Computed values

When Sn2CuCoSc2(10-12) surface [No. 156] is calculated with r2SCAN+rVV10, the surface energy is 1.4 J/m².
We ran r2SCAN on BiNiO5As(1-11) surface [No. 2] and found that its surface energy is 0.7 J/m².
When Ru3Ti5(103) surface [No. 123] is calculated with r2SCAN, the surface energy is 2.6 J/m².
We ran r2SCAN+rVV10 on the (10-13) surface of CsSc(SO4)2 [P-3m1] and found that its surface energy is 0.5 J/m².
We ran r2SCAN on Ta4CN(100) surface [No. 12] and found that its surface energy is 3.1 J/m².
When the (100) surface of Ca4Ni2RuC5 [C2] (no spin) is calculated with r2SCAN, the surface energy is 1.1 J/m².
When CdEr4S7(201) surface [No. 8] is calculated with r2SCAN+rVV10, the surface energy is 0.9 J/m².
When the (012) surface of MgAg6Sn [Pmm2] is calculated with r2SCAN, the surface energy is 0.8 J/m².
When Pt2Zr4N(110) surface [No. 227] is calculated with r2SCAN+rVV10, the surface energy is 2.5 J/m².
When the (015) surface of CuSi [Immm] is calculated with r2SCAN (remark: perhaps lowered by a distortion), the surface energy is 1.0 J/m².
We ran r2SCAN on NiMg4La(001) surface [No. 51] (without spin polarization) and found that its surface energy is 0.9 J/m².
When the (010) surface of Li2In2SiS6 [Cc] is calculated with r2SCAN+rVV10, the surface energy is 0.6 J/m².
We ran r2SCAN on Ta2FeBa3O9(10-12) surface [No. 164] and found that its surface energy is 1.1 J/m².
When TiSe3(100) surface [No. 11] is calculated with r2SCAN+rVV10, the surface energy is 0.3 J/m².
When the (100) surface of ScW2 [Fd-3m] is calculated with r2SCAN, the surface energy is 2.6 J/m².
We ran r2SCAN on Sb3Te2(10-12) surface [No. 164] (remark: perhaps lowered by a distortion) and found that its surface energy is 0.3 J/m².
We ran r2SCAN on gamma-In2Se3(11-20) surface [No. 169] and found that its surface energy is 0.4 J/m².
We ran r2SCAN on Ti3GaN4(100) surface [No. 221] and found that its surface energy is 1.1 J/m².
We ran r2SCAN on Sc5O7(001) surface [No. 12] and found that its surface energy is 1.3 J/m².
When TiScN2(001) surface [No. 141] is calculated with r2SCAN, the surface energy is 1.4 J/m².
When Ti2ZrO(010) surface [No. 65] is calculated with r2SCAN, the surface energy is 2.4 J/m².
When Al4PbO8(100) surface [No. 12] is calculated with r2SCAN, the surface energy is 1.3 J/m².
When anti-PbCl2-type Cs2Se(102) surface is calculated with r2SCAN+rVV10, the surface energy is 0.3 J/m².
When GaPd4La2Ge3(112) surface [No. 115] is calculated with r2SCAN, the surface energy is 1.1 J/m².